Calculated properties

formula	symmetry	system	method	result
ordered Hf0.5Zr0.25Ti0.25O2	I-4	(100)-plane biaxial strain: +2.4%, cell clamped out of plane	CHGNet 0.3.0+D3(BJ) (machine-learned potential)	strain energy 12.77 meV/atom; average in-plane stress (tensile positive) 7.301 GPa
TiTaNbCo9	P4mm	+3% biaxial strain in the (110) plane	MACE-MPA-0 (machine-learned potential)	strain energy 26.61 meV/atom; average in-plane stress (tensile positive) 11.37 GPa
Sc2InGaO6	P-3m1	+1.5% uniaxial strain along [0001], other dimensions held	SevenNet-l3i5 (machine-learned potential)	strain energy 2.151 meV/atom; applied uniaxial stress (σ > 0 for tension) 3.602 GPa
ordered Ta0.6Nb0.4C	C2/m	(001) plane strained biaxially by +1%	MACE-MPA-0 (machine-learned potential)	strain energy 4.871 meV/atom; average in-plane stress (tensile positive) 6.787 GPa
Ag11 Cu1 Sn4	Fmm2	(010)-plane biaxial strain: +3%, cell clamped out of plane	PET-OMAD-S (machine-learned potential)	strain energy 18.08 meV/atom; average in-plane stress (tensile positive) 4.880 GPa
Ag1 Mo2 Pt1	Pmm2	uniaxially strained by -2.4% along [010]	EAM (force field)	strain energy 5.245 meV/atom; applied uniaxial stress (σ > 0 for tension) -4.211 GPa
Nb1 O6 Ru1 Sr2	I4/m	(001) plane strained biaxially by -1.6%	MACE-MPA-0 (machine-learned potential)	strain energy 4.537 meV/atom; average in-plane stress (tensile positive) -3.607 GPa
ordered Hf0.5Zr0.5S2	P2/m	+2.25% shear deformation between [010] and [100]	PBE+D3(BJ)	strain energy 0.436 meV/atom; σ_shear 0.288 GPa